AlN, Li_Al defect; DD-RSH-CAM; distance from the Li atom to its nearest neighbour, N (charge -2): 2.03 Å; displacement of the Li atom from the lattice site (charge -2): 0.02 Å